DFT results

* rhombohedral TlBaBiWO6 (R3, No. 146): DD-r2SCANH with spin-orbit coupling theoretical band gap 3.28 eV
* Sb2SiO5 (Cmc21): HSEsol theoretical band gap 4.63 eV
* trigonal Li2Sc2Zr5N8 (lithium scandium zirconium nitride) (P3m1, No. 156): DFT (r2SCAN) theoretical band gap 0.00 eV
* monoclinic In2HfI6 (indium hafnium iodide) (P21/c, No. 14): r2SCAN+rVV10 theoretical band gap 1.75 eV
* monoclinic RuOs3P8 (ruthenium osmium phosphide) (P2/m, No. 10): DFT (r2SCAN) theoretical band gap 0.77 eV
* hexagonal SrPtO3 (strontium platinum oxide) (P63cm, No. 185): hybrid DFT (HSE06) theoretical band gap 3.60 eV
* hexagonal NdAl3C3 (neodymium aluminum carbide) (P63/mmc, No. 194): hybrid DFT (HSE06) (remark: 4f levels left out) theoretical band gap 0.00 eV
* Hf3TiO8 (I-42m): hybrid DFT (HSE06) theoretical band gap 5.16 eV